Computed values

compound & symmetry & system & functional & remark & result \\
\hline
Pd₃Ga & No. 221 & - & PBE & doubtful & D(E) averaged from about 0.4 eV below to about 0.4 eV above EF 0.742 states/eV per atom \\
Nb₂CS₂ & - & substitutional phosphorus impurity at the sulfur site (PS) in a sheet, 7.14% P substitution & r²SCAN & - & D(E) averaged from about 0.4 eV below to about 0.4 eV above EF 0.279 states/eV per atom \\
A15 Nb3Pb & Pm-3n & - & LDA & - & D(E) averaged from about 0.4 eV below to about 0.4 eV above EF 1.202 states/eV per atom \\
InAl₂N₂P & No. 156 & - & r²SCAN+rVV10 & - & D(E) averaged from about 0.4 eV below to about 0.4 eV above EF 0.058 states/eV per atom \\
omega-tungsten diboride & - & substitutional aluminum impurity at the boron site (AlB) (site 3 of 3), 12.5% Al substitution & r²SCAN & - & D(E) averaged from about 0.4 eV below to about 0.4 eV above EF 0.388 states/eV per atom \\
NbSiC₂ & No. 186 & substitutional gallium impurity at the niobium site (GaNb), 1 of 8 replaced & LDA & - & D(E) averaged from about 0.4 eV below to about 0.4 eV above EF 0.351 states/eV per atom \\
CoNiSi₄ & No. 12 & neutral silicon vacancy (VSi) (next to 1 Co and 3 Ni), supercell size: 36 atoms & PBE & - & D(E) averaged from about 0.4 eV below to about 0.4 eV above EF 0.297 states/eV per atom \\
Ga₄AlN₃P₂ & No. 160 & substitutional silicon impurity at the nitrogen site (SiN) (next to 1 Al and 3 Ga), 16.7% Si substitution & PBEsol & - & D(E) averaged from about 0.4 eV below to about 0.4 eV above EF 0.098 states/eV per atom \\
Y₄C₄I₃Br & - & ultrathin sheet & PBEsol & - & D(E) averaged from about 0.4 eV below to about 0.4 eV above EF 0.246 states/eV per atom; mixing energy relative to isostructural YCI and YCBr sheets 1.261 meV per atom \\
TaV2B6 & R-3m & - & PBEsol & - & D(E) averaged from about 0.4 eV below to about 0.4 eV above EF 0.416 states/eV per atom; excess enthalpy over a mechanical mixture of P6/mmm VB₂ and P6/mmm TaB₂ 20.79 meV per atom \\
Hf2Zr2C3N & C2/m & under +0.8% of biaxial strain in the (10-10) plane (on the ordered crystal's own axes) & PBE & - & D(E) averaged from about 0.4 eV below to about 0.4 eV above EF 0.170 states/eV per atom \\
AlB2-type hafnium diboride & - & - & PBEsol & - & D(E) averaged from about 0.4 eV below to about 0.4 eV above EF 0.089 states/eV per atom \\
WMoN₂ & No. 156 & neutral tungsten vacancy (VW), supercell size: 36 atoms & PBE & - & D(E) averaged from about 0.4 eV below to about 0.4 eV above EF 0.606 states/eV per atom \\
ScTaC2 & P63/mmc & - & PBEsol & - & D(E) averaged from about 0.4 eV below to about 0.4 eV above EF 0.198 states/eV per atom \\
NiCo₂S₄ (nickel cobalt sulfide) & No. 227 & - & PBEsol & - & D(E) averaged from about 0.4 eV below to about 0.4 eV above EF 0.522 states/eV per atom \\
PbSi₂Ge₃ & No. 8 & - & PBE & - & D(E) averaged from about 0.4 eV below to about 0.4 eV above EF 0.111 states/eV per atom \\
ZrTa₂C₃ & No. 59 & - & r²SCAN & doubtful & D(E) averaged from about 0.4 eV below to about 0.4 eV above EF 0.268 states/eV per atom \\
NiCuAl₂ & No. 123 & - & PBE & - & D(E) averaged from about 0.4 eV below to about 0.4 eV above EF 0.238 states/eV per atom \\
SnIrO₄ & No. 109 & - & PBEsol & doubtful & D(E) averaged from about 0.4 eV below to about 0.4 eV above EF 0.409 states/eV per atom \\
HfNb3O8 & Pmmm & - & PBEsol & - & D(E) averaged from about 0.4 eV below to about 0.4 eV above EF 0.446 states/eV per atom \\
NbMo₃S₈ & No. 25 & substitutional phosphorus impurity at the sulfur site (PS) (site 3 of 4), 6.25% P substitution & r²SCAN+D3(BJ) & doubtful & D(E) averaged from about 0.4 eV below to about 0.4 eV above EF 0.323 states/eV per atom \\
In₂Ga₄AsSb₅ & No. 6 & substitutional tin impurity at the antimony site (SnSb) (site 4 of 5), 10% Sn substitution & r²SCAN & - & D(E) averaged from about 0.4 eV below to about 0.4 eV above EF 0.112 states/eV per atom \\
Sn2GeC3Si4 & Cm & - & r²SCAN & - & D(E) averaged from about 0.4 eV below to about 0.4 eV above EF 0.182 states/eV per atom \\
IrCuAl₄ & No. 166 & neutral interstitial hydrogen (Hᵢ), supercell size: 24 atoms & PBE & - & D(E) averaged from about 0.4 eV below to about 0.4 eV above EF 0.365 states/eV per atom \\